Crystal; Case; Functional; Remark; Result
hydroxylated m-ZrO2(-111), bridging OH coverage 4.5 nm⁻²; reaction HfCp2Me2 → Hf(C5H5)2Me* + Me* (HfCp2Me2 = bis(cyclopentadienyl)dimethylhafnium), 1.33 nm² supercell, gas pressure 10 Pa; transition-state theory on r2SCAN+rVV10; "this method missed its lab check on sticking probabilities; a lower path may exist; includes a rearrangement of the surface; with estimated vibrations"; "log10 of the prefactor of the reaction from the adsorbed state in s⁻¹ (250 °C) 12.0; log10 of the rate constant of the reaction from the adsorbed state in s⁻¹ (250 °C) 6.7"
amorphous SiO2 with 4.1 OH per nm²; "reaction Ru(chd)(CO)3 → Ru(chd)(CO)2* + CO (Ru(chd)(CO)3 = tricarbonyl(1,3-cyclohexadiene)ruthenium) at a full inhibitor layer of (dimethylamino)trimethylsilane (bound by SiMe3(NMe2) + H* → SiC3H9* + C2H7N; 2.8 per nm²), 1.45 nm² cell, gas at 10 Pa"; transition-state theory on optB88-vdW//r2SCAN+rVV10; "not checked against measurements; from a constrained structure, not a true saddle; one patch of a glass that a learned potential made; the slab has a lower form; with estimated vibrations"; "Arrhenius activation energy of the reaction from the adsorbed state (250 °C) 2.01 eV; log10 of the rate constant of the reaction from the adsorbed state in s⁻¹ (250 °C) -5.4; log10 of the reaction probability per collision (250 °C) -17.4"
AlN(0001) with θ(NH2) = 0.75 and θ(NH3) = 0.25 per top-layer Al atom; reaction N-H* + Hf(OiPr)4 → N-Hf(OiPr)3* + iPrOH (Hf(OiPr)4 = tetraisopropoxohafnium), 1.00 nm² surface unit cell; r2SCAN+rVV10; the polar slab has an unscreened field; length of the new Hf-N bond in the product 2.29 Å
polar o-ZrO2 with 3.12% of the cations replaced by Ca and 1.56% of the O sites left vacant as compensation; +3% biaxially strained (001) film, disorder represented by a single Zr31CaO63 SQS, concerted polarization flip along the tetragonal pathway; r2SCAN+rVV10; "not checked against measurements; the tetragonal structure is no minimum here, so the path may pass by others"; "energy of the reversed state relative to the start, with the dopants left in place 8.5 meV per formula unit; spontaneous polarization (half the charge switched along c) 36.2 μC/cm²"
amorphous InGaZnO4 of low density (4.75 g/cm³); "O atom (bonded to 1 In, 1 Ga and 1 Zn; to 1 In, 1 Ga and 2 Zn without the defect; 3.20 Å from the defect) at interstitial H (charge -1; as a hydroxyl; nearest metals In at 2.5 Å, Zn at 2.6 Å, In at 2.8 Å, Zn at 2.8 Å and Zn at 2.8 Å)"; LAK on r2SCAN geometries; "such values missed their lab check; a learned potential made the glass; metals trap two of the electrons, and in HSE06 such forms are almost never as stable as charge +1; includes a lasting rearrangement of the glass; the sign means little, as η is near 1"; quadrupole coupling C_Q of ¹⁷O -4.63 MHz
H2S(ads) on clean Ir(111); coverage 0.98 per nm², reacted: split into S (on Ir) and 2 × H (on Ir), 2 S-H bonds opened; RPBE; "the same calculation in r2SCAN+rVV10 missed its lab check; other products may be lower"; reactive adsorption energy from the gas (negative if exothermic) -2.12 eV
CoCp2 adsorbed on bare NiAl(110); 1.08 intact molecules per nm²; rev-vdW-DF2; the same calculation in r2SCAN+rVV10 missed its lab check; adsorption energy (negative if bound) -1.04 eV
SiOCN glass (H atomic fraction 11%, model stoichiometry Si40O40N18C10H14); one H2 molecule, saddle-point configuration, bottleneck ring of one model cell (8 Si, 2 C, 1 N, 5 O), center-to-nearest-atom distance 2.1 Å in the undisturbed glass, minimum contact distance 2.16 Å (H···O); r2SCAN+rVV10; the glass is a bond-switching model; "Bader charge of the molecule -0.01 e; bond length in the molecule 0.743 Å; largest displacement of an atom of the glass 0.90 Å; strain energy of the glass 0.17 eV"
amorphous In-Zn oxide (In:Zn = 2:1); "Zn atom (bonded to 4 O and 1 H; to 5 O without the defect; 1.74 Å from the defect) at interstitial H (charge -1; as H on metal; nearest metals Zn at 1.6 Å, Zn at 1.7 Å, In at 3.0 Å, Zn at 3.3 Å and In at 3.4 Å)"; r2SCAN; "not checked against measurements; a learned potential made the glass; usually not the lowest form at this charge; without the cell's charged background, about 0.2 eV higher per unit of positive charge; with the core hole its sign may differ"; "initial-state Zn 1s binding-energy shift (relative to its element's mean in the defect-free film) -0.11 eV; initial-state Zn 1s binding-energy shift (relative to the same atom without the defect) 0.36 eV"
ferroelectric LiTaO3; substitutional nitrogen on the oxygen site; DD-RSH-CAM; "a further charge may be stable; this method missed its lab check"; "highest stable charge 5 e; lowest stable charge -1 e"
undercoordinated C atom substituting for Si in the topmost layer and bonded only to three C near the boundary between SiO2 and the polar faces of 4H-SiC (model 4); 0.9 Å into the 4H-SiC from interface 1, the Si face, (0001), of 4H-SiC against SiO2, total charge +1, reaction: C-H + H in a bond of the channel → bare C + H2; HISS; "one path at one site in one model; the bonds that change differ from those named; the same calculation in HSE06 missed its lab check"; "energy of the transition state relative to the neutral dangling bond alone, H2 in the gas and a hole at the valence edge of 4H-SiC -0.76 eV; energy of the final state relative to the neutral dangling bond alone, H2 in the gas and a hole at the valence edge of 4H-SiC -1.54 eV"
gas-phase dissociative electron attachment e⁻ + SiMeBr3 → SiBr3⁻ + CH3; -; r2SCAN-D4//ωB97X-D3(BJ); not checked against measurements; thermochemical threshold energy at 0 K 0.60 eV